First-principles data

Within rev-vdW-DF2, the dissociation of adsorbed CH3C(CH)CHC(CH2)CH2 into adsorbed CH3C(C)CHC(CH2)CH2 and H on Ru(10-15) is found to have a r(C···H) of the scissile bond in the transition structure of 1.48 Å, an imaginary frequency of the transition state (magnitude, rigid slab) of 712 cm⁻¹, a net atomic Bader charges summed over the adsorbate in the transition state of -1.07 e and a zero-point energy contribution to the forward activation barrier of -0.26 eV.